Simulation summary

Crystal, Space group, System, Theory, Remark, E_surf [J/m^2]
LaRhAsO, P4/nmm, "(100) surface, 6.1 Å film", MACE-MPA-0 (machine-learned potential), -, 0.95
CdSiSb₂, I4̄2d, "(110) facet, 9.0 Å film", WC, doubtful: it includes the strain energy of another functional's geometry, 0.54
VMo₄Si₃, I4/mcm, "(101) facet, 10.7 Å film", HSE06, doubtful: it includes the strain energy of another functional's geometry, 2.65
fluorite-type RaF₂, -, "(110) facet, 9.0 Å film", PET-MAD-S 1.6+D3(BJ) (machine-learned potential), -, 0.55